We ran DFT-r2SCAN on a Mg<sub>2</sub>TiRh<sub>5</sub>B<sub>2</sub>(100) slab (P4/mbm, tetragonal) (terminated by Mg over Rh) and found that its work function is 4.15 eV.
We ran DFT-r2SCAN on the (311) surface of Co3S4 (Fd-3m) (ending in 2 S (out of 3 S) over S, from the bulk band edges) and found that its VBM depth below vacuum is 5.60 eV.
When O<sub>Br</sub> in Ba<sub>2</sub>AsSe<sub>3</sub>Br (Pnma, orthorhombic) (defect formation energy minimized over growth conditions) is calculated with r2SCAN+rVV10 with HSE06 band edges (remark: further charges may be stable), the charge-state +1 formation energy (E<sub>F</sub> at the VB maximum) is 3.40 eV, the charge-state 0 formation energy (E<sub>F</sub> at the VB maximum) is 2.62 eV and the charge-state -1 formation energy (E<sub>F</sub> at the VB maximum) is 3.09 eV.
When Fe on Sn's site in MgSn2O5 (Cmcm) (in the growth that favours it most) is calculated with r2SCAN with HSE06 band edges (remark: further charges may be stable), the formation energy for E<sub>F</sub> in the middle of the band gap is 1.16 eV.
We ran PBE0 on Ge on Si's site next to Ti on Si's site in β-Si3N4 (P63/m) and found that its binding energy for (Ge<sub>Si</sub>-Ti<sub>Si</sub>) (q = 0) from Ge<sub>Si</sub> (q = 0) + Ti<sub>Si</sub> (q = 0) (positive = bound) is -0.02 eV and its binding energy for (Ge<sub>Si</sub>-Ti<sub>Si</sub>) (q = -1) from Ge<sub>Si</sub> (q = 0) + Ti<sub>Si</sub> (q = -1) (positive = bound) is -0.05 eV.
We ran DFT-r2SCAN on a CaMg<sub>2</sub>As<sub>2</sub>(10-11) slab (P-3m1, trigonal) (terminated by Mg over As) and found that its change in distance of the outermost Mg atoms from the slab midplane on relaxation is -0.27 Å.
We ran DFT-r2SCAN on a dilute W solute in ZrSnTe (P4/nmm) (remark: it replaces Sn; with a chemical potential of -0.2 eV for the replaced atom) and found that its E<sub>sol</sub> relative to the pure solute element is 2.44 eV.
We ran DFT-HSE06 on Va<sub>S</sub> in perovskite calcium zirconium sulfide (Wyck. 4c, x/a = 0.46, y/b = 0.25, z/c = 0.63) (remark: further charges may be stable) and found that its double donor level (+/2+) above E<sub>v</sub> is 2.01 eV, its double donor level (+/2+) below E<sub>c</sub> is 0.01 eV, its donor level (0/+) above E<sub>v</sub> is 2.03 eV and its donor level (0/+) below E<sub>c</sub> is 0.00 eV.